Calculated properties

When Fe6GeSi (space group #123) is calculated with r2SCAN, the net moment is 1.80 μB per atom.

We ran PBEsol on B2Co5GaSc2 (space group #127) and found that its net moment is 0.00 μB per atom.

We ran r2SCAN on Ge3Lu5 (space group #193) and found that its net moment is 0.00 μB per atom.

When LiPd3Si2 (space group #11) is calculated with r2SCAN, the net moment is 0.00 μB per atom.

When Ir3NiSi2 (space group #115) is calculated with r2SCAN, the net moment is 0.00 μB per atom.

When Sc2Se2S (space group C2/m) is calculated with r2SCAN+rVV10, the net moment is 0.00 μB per atom.

We ran r2SCAN+rVV10 on BeLiSb (space group #186) and found that its net moment is 0.00 μB per atom.

When Ge2Sb2Se5 (space group #11) is calculated with r2SCAN+rVV10, the net moment is 0.00 μB per atom.